DFT results

Q: What does PBEsol give for Hf$_{2}$ZrN (Pnna)?
A: The lowest q = 0 optical phonon frequency ν$_{opt}$ (minus sign if imaginary) is 67.86 cm-1.